Computed values

Within HSE06, the N–Sn complex (N_i–Sn_Si) in Si (charge 0, spin 1/2, about Cs symmetry, nucleus: Si with 1 N at 1.76 Å, 3 Si at 2.32 to 2.65 Å and 1 Sn at 2.63 Å, 2.65 Å from the atom with the most spin) (remark: sensitive to the k-mesh; the isotropic part lacks core polarization) is found to have an isotropic ²⁹Si hyperfine coupling a of -36.5 MHz and an axial ²⁹Si hyperfine coupling b (A∥ = a + 2b) of -2.93 MHz.
Within PBEsol on HSE06 geometries, the H–C complex (H_i–C_Si) in β-Si3N4 [P6_3/m, #176] (charge 0, spin 1/2, about Cs symmetry, nucleus: Si with 4 N at 1.72 to 1.77 Å, 2.79 Å from the atom with the most spin, mean of 2 alike) (remark: this charge is never the stable one; the isotropic part lacks core polarization) is found to have an isotropic ²⁹Si hyperfine coupling a of -3.32 MHz and an axial ²⁹Si hyperfine coupling b (A∥ = a + 2b) of -1.25 MHz.
Within r²SCAN on HSE06 geometries, F substituting for C (FC) in 3C-SiC (3C polytype, charge +2, spin 1/2, about C3v symmetry, nucleus: Si with 3 C at 1.81 to 1.82 Å, with the most spin, mean of 3 alike) (remark: probably depends on the cell's size; the isotropic part lacks core polarization) is found to have an isotropic ²⁹Si hyperfine coupling a of -43.3 MHz and an axial ²⁹Si hyperfine coupling b (A∥ = a + 2b) of -14.3 MHz.
Within HSE06, the N–Mg complex (NO–MgSi) in low quartz (SiO2) (charge +1, spin 1, about C1 symmetry, nucleus: Si with 4 O at 1.59 to 1.83 Å, 2.92 Å from the atom with the most spin) (remark: the isotropic part lacks core polarization) is found to have an isotropic ²⁹Si hyperfine coupling a of -14.6 MHz and an axial ²⁹Si hyperfine coupling b (A∥ = a + 2b) of -1.87 MHz.